Calculated properties

At the r2SCAN with a full core hole level, an O atom (neighbours Zn at 1.91 Å (which has 4 O), Zn at 2.06 Å (5 O), In at 2.15 Å (5 O), In at 2.35 Å (6 O); 1.79 Å from the defect) at an O vacancy (charge +2; the missing O was bonded to 1 In, 1 Ga and 1 Zn; nearest metals In at 2.1 Å, Ga at 2.3 Å, Zn at 2.4 Å, In at 3.0 Å and In at 3.4 Å) in glassy InGaZnO4 (smeared by 1 eV, energy axis anchored to the peak position measured for ZnO) (remark: such values missed their lab check; a learned potential made the glass) shows an O K-edge onset energy (σ = 0.25 Mb) of 531.54 eV, an O K-edge XAS intensity-weighted average energy (IWAE, 528–548 eV) of 538.15 eV, a location of the 1st of 3 maxima in the O K-edge absorption cross-section of 533.8 eV, an absorption peak position E_peak at the O K edge (peak 2 of 3) of 537.4 eV and an O K-edge absorption peak energy (3rd of 3 peaks) of 541.9 eV.